DFT results

We ran r2SCAN molecular dynamics on one impact of a neutral 25 eV Ar atom on Si(100)-(2×1), with one Cl on each dimer atom, after 6.8 exchanges per nm² of Cl for F (incident along the normal, aimed at a point 0.1 Å from the highest Si atom, on a line that passes 0.59 Å from F 1.5 Å above the top and 0.10 Å from Si at the top, slab at 0 K, depths below the host's highest atom, negative above it) (remark: one trajectory, not a mean) and found that its potential energy gain after 1.2 fs is -0.01 eV, its potential energy gain after 7.1 fs is 0.13 eV, its potential energy gain after 13 fs is 1.76 eV, its potential energy gain after 20.4 fs is 8.44 eV, its potential energy gain after 30.5 fs is 2.39 eV and its potential energy gain after 43.4 fs is 5.41 eV. We ran r2SCAN molecular dynamics on the recoil ejection of H from the surface of rearranged form of amorphous HfO2 with F, then modified (added HF: 5.0 per nm²) (kick along the outward normal to the H atom, which has 1 H-F bond to the surface and lies 2.36 Å below the highest atom, 1.19 nm² cell at 0 K, one trajectory after a recoil of 6.498 eV) (remark: a learned potential made the glass) and found that its potential energy gain after 1.56 fs is 0.85 eV, its potential energy gain after 3.36 fs is 3.12 eV, its potential energy gain after 5.95 fs is 5.26 eV, its potential energy gain after 10.57 fs is 6.03 eV, its potential energy gain after 17.32 fs is 6.07 eV and its potential energy gain after 26.3 fs is 5.82 eV.